DFT results

According to PBEsol ΔSCF on r2SCAN+rVV10 geometries, a Sn atom (bonded to 4 Cl) of gaseous tin tetrachloride (SnCl4) (isolated-molecule calculation) has a core-level Sn 3d5/2 binding-energy shift (relative to Sn bonded to 4 C in gaseous SnMe4) of 3.54 eV.

According to B3LYP-D4/C-PCM, the fourth transition state in the aqueous cleavage of the Si-N bond of Si(NH2)2F-NHSiH3 (a cluster model of silicon nitride) by HF2⁻ (3 further explicit waters, etchant at 1 mol/L, associative path; at this point: H transfer) has an internuclear distance of the scissile Si–N bond to the leaving group of 2.028 angstrom and an imaginary frequency magnitude of 986 cm-1.

At the PBEsol ΔSCF on r2SCAN+rVV10 geometries level, GaN(0001), with three Cl for every four top Ga atoms (remark: its lab check passed, but had no case like this; the slab has an unscreened polarization field; its calibration, in a metal, may not carry over) shows a bulk-like Ga 2p3/2 binding energy at about 6 Å depth (vacuum-level reference, calibrated using one measured line) of 1123.24 eV.

According to r2SCAN with HSE06 band edges, a Cu-for-Si substitution in Si2ON2 (Cmc21) (remark: less sure for a partly filled d or f shell; the host's gap may be too narrow; this method missed its lab check) has a (0/+) level relative to the valence band maximum of 0.49 eV, a (0/+) level's depth below the conduction band minimum of 6.12 eV, a (-/0) level relative to the valence band maximum of 1.68 eV, a (-/0) level's depth below the conduction band minimum of 4.94 eV, a (2-/-) level relative to the valence band maximum of 3.14 eV and a (2-/-) level's depth below the conduction band minimum of 3.48 eV.

According to hybrid DFT (HSE06), F_i in a-In-Ga-Zn-O (In:Ga:Zn = 10:1:1) (mean over 3 sites with 2 In + 1 Zn around the defect's anion, Fermi level at the conduction band minimum, against ½F2) (remark: a learned potential made the glass; not checked against measurements) has a defect formation energy E^f[X^q] for q = -1 of -2.78 eV.

At the DFT (r2SCAN) level, AlN (wurtzite), O content 6.25% of anion sites, compensating cation vacancies 2.08% of cation sites (fully relaxed Al47N45O3 supercell) shows a longitudinal bulk acoustic wave velocity along the c axis, open circuit of 10.97 km/s.

According to ωB97M(2)//PBE0-D3(BJ), the gas-phase reaction SiH3(CF3) → SiH3 + CF3 has a bond dissociation energy at 298 K (as an enthalpy) of 360.4 kJ mol⁻¹.

According to optB88-vdW//rev-vdW-DF2, Al/Co-terminated CoAl(110) with adsorbed CCNC (remark: the same calculation in rev-vdW-DF2 missed its lab check) has a formation energy E_f with respect to gaseous CH4, NH3 and H2 of 5.66 eV.